Simulation summary

- C [Fd-3m], in tension along [210], other stresses relaxed: r2SCAN meta-GGA (remark: past the first instability in r2SCAN) min. C-C distance at max. stress (neighbors defined at zero strain) 1.51 Å, maximum C-C distance at maximum stress among pairs that are neighbors at zero strain 1.82 Å